Simulation summary

At the r²SCAN+rVV10 level, monoclinic SrPtAuBi₂ in P2₁/m shows a DOS at the Fermi level (SOC included) of 0.31 per eV per atom.
According to r²SCAN, tetragonal Ta₂Ru₅SiB₂ in P4/mbm has a real part of the dielectric function at 633 nm of 22 and an ε″(633 nm) of 23.
According to r²SCAN, tetragonal Cu₄Au₄Al₃ in I4/mmm has a d_NN(Cu–Cu) of 2.55 angstrom, a shortest Cu–Al distance of 2.62 angstrom, a shortest Au–Al distance of 2.66 angstrom and a shortest Cu–Au distance of 2.66 angstrom.
At the r²SCAN level, MgZn4S5 in P3m1 shows a CBM effective mass of 0.22 m_0.
According to HSE06, Cs3RbV2Br9 in C2/m has a maximum absolute site-projected moment within V spheres of 2.49 Bohr magnetons.
According to r²SCAN, monoclinic La₂NbN₃ in C2/c has a shortest Nb–N distance of 1.99 angstrom and a shortest La–N distance of 2.52 angstrom.
At the r²SCAN level, orthorhombic Y₃Cu₄Zn₄ in Immm shows an average QTAIM charge of Y of 1.71 e, an average QTAIM charge of Cu of -0.86 e and an average QTAIM charge of Zn of -0.42 e.
According to r²SCAN, orthorhombic MnAu₅ in Cmmm has a magnetic moment of 0.00 μB/atom.